First-principles data

GW (G0W0@HSE06) predicts that rhombohedral Co4As3PSeS3 in R3 has a calculated band gap of 2.26 eV.